At the HSE06 level, LaAg$_2$SnGe (lanthanum silver tin germanide) [No. 107] shows an average volume per atom of 22.8 Å³/atom. According to SCAN, Cs2AlH5 [P4/mmm] has an average volume per atom of 19.7 Å³/atom. According to PBEsol, CaK$_2$Rb$_2$Sb$_4$Sr$_3$ [No. 42] has an average volume per atom of 42.5 Å³/atom. According to r2SCAN, H$_4$K$_4$S$_3$Te [No. 1] has an average volume per atom of 23.5 Å³/atom.